Calculated properties

clean RuAl(110) slab, surface Ru atom (bonded to H, 6 Al and 4 Ru; 0.1 Å above the adsorbate-free surface's top heavy atom) beside reacted MeSH (split into CH3S (on Ru) and H (on Ru)), adsorption density 1.00 nm⁻² | r2SCAN ΔSCF on r2SCAN+rVV10 geometries (remark: its lab check passed, but had no case like this; other products may be lower) | Ru 3d5/2 relative binding energy (substrate line set to zero) -0.05 eV | Ru 3d5/2 BE shift from the substrate line (initial-state part only) 0.05 eV | core-hole screening contribution to the Ru 3d5/2 BE shift relative to the substrate signal -0.10 eV